Computed values

Compound & Symmetry & Functional & Atomic volume [Å³/atom] \\
\hline
Rb$_{2}$Se$_{5}$V & #5 & r2SCAN+rVV10 & 32 \\